Computed values

- monoclinic WCaSr2O6 (space group P21/c), vacancy on the oxygen sublattice, 4e (0.27, 0.73, 0.45): r2SCAN with HSE06 band edges (remark: further charges may be stable) charge-state transition level (+2/+1) referenced to the VBM 3.57 eV, charge-state transition level (+2/+1) under the CBM 1.06 eV, charge-state transition level (+1/0) referenced to the VBM 4.20 eV, donor ionization energy (+1/0) 0.43 eV